First-principles data

According to r2SCAN, wurtzite AlN with Mg on 25% of the cation sites and Ta on 12.5% of the cation sites ((0001) film at 0% biaxial strain, one quasi-random Al30Mg12Ta6N48 cell, lowest unconstrained path found for polarization reversal in 48 formula units) (remark: not checked against measurements) has a ferroelectric switching barrier of 60.0 meV per formula unit.

According to ωB97M-V/C-PCM//B3LYP-D4 with no outer waters, the aqueous equilibrium [Mn(NH3)2(H2O)4]²⁺ + NH3 ⇌ [Mn(NH3)3(H2O)3]²⁺ + H2O (remark: the same calculation in ωB97M-V/SMD missed its lab check) has a log K for binding at 25 °C of 2.1.

According to r²SCAN (VASP), interstitial boron at an intrinsic stacking fault on the (111) plane of Ag (Fm-3m) (remark: not checked against measurements) has a defect–fault interaction energy at the energetically preferred fault site, negative if attractive of -0.134 eV.

At the PBEsol ΔSCF on r²SCAN+rVV10 geometries level, an O atom (in C2F3O2; bonded to C, and to Al of the surface) of reacted CF3COOH (split into C2F3O2 (on Al) and H (on O)) on bare α-Al2O3(0001) (coverage 0.73 per nm²) (remark: not checked against measurements; other products may be lower) shows an O 1s core-level shift with respect to C-bound O in gaseous CF<sub>3</sub>COOH of -1.76 eV.

At the HSE06+rVV10 on r²SCAN+rVV10 geometries level, Li adatom on free-standing 1L 1H-WSe<sub>2</sub> with a WSe6 nanopore (one W and all six Se bonded to it absent) (where it lands, in a periodic sheet of 74 atoms) shows a highest occupied level relative to vacuum on the atom side of -5.47 eV and a bottom empty electronic level, measured from the vacuum level on the side where the atom sits of -4.85 eV.

At the r²SCAN-D4/SMD//B3LYP-D4 with 12 explicit outer waters level, the aqueous equilibrium [PO3(OH)]²⁻ ⇌ [PO4]³⁻ + H⁺ (remark: the same calculation in ωB97M-V/SMD missed its lab check; the method's mean absolute error on like measurements is 2.6 log units) shows a dissociation constant (pKa, 25 °C) of 9.0.

According to rev-vdW-DF2, MoOI adsorbed on Si-terminated t-MoSi<sub>2</sub>(112) has a vibrational zero-point energy change accompanying adsorption of 0.05 eV, a q<sub>Bader</sub>(ads) of -0.92 e, a Δφ on adsorption at 1.24 nm² per adsorbate of 0.34 eV and a highest-frequency harmonic mode of the adsorbate of 601 cm-1.

According to ωB97M-V//ωB97X-D3(BJ), the gas-phase dissociation HfCl4(NH3)⁻ → HfCl4⁻ + NH3 (remark: not checked against measurements) has a D(0 K) of 0.59 eV.